DFT results

SiH3(NEt2) adsorbed on bare α-Al2O3(0001), coverage 0.73 per nm², reacted: split into SiC4H12N (on Al and O) and H (on Al), 1 Si-H bond opened by HSE06-D3//r2SCAN+rVV10 (remark: not checked against measurements; other products may be lower) -> energy change on reactive adsorption of the gas-phase molecule (negative if exothermic) -2.78 eV
benzaldehyde adsorbed on amorphous SiO2 with 4.1 Si-CH3 per nm², coverage 0.69 per nm², reacted: C8H9O (with CH3 from the surface, on Si) by ωB97M-V//r2SCAN+rVV10 (remark: not checked against measurements; one small patch, and a learned potential made the glass; other products may be lower) -> energy change on reactive adsorption of the gas-phase molecule (negative if exothermic) -2.00 eV
EtCOOH adsorbed on Si(100)-(2×1), with one OH and one H on each dimer, and every OH on the same side of the row, coverage 0.85 per nm², reacted: 1 of its O on 1 Si, 1 of its C on 1 Si, inserted into a surface bond, and in the surface 1 Si-Si bond opened by RPBE-D3//r2SCAN+rVV10 (remark: not checked against measurements; other products may be lower) -> energy change on reactive adsorption of the gas-phase molecule (negative if exothermic) -0.44 eV
Si2Cl6 adsorbed on bare Ru(0001), coverage 0.99 per nm², reacted: split into SiCl (on Ru), 3 × Cl (on Ru) and SiCl2 (on Ru), 1 Si-Si and 3 Si-Cl bonds opened by vdW-DF2 (remark: the same calculation in r2SCAN+rVV10 missed its lab check; other products may be lower) -> energy change on reactive adsorption of the gas-phase molecule (negative if exothermic) -4.42 eV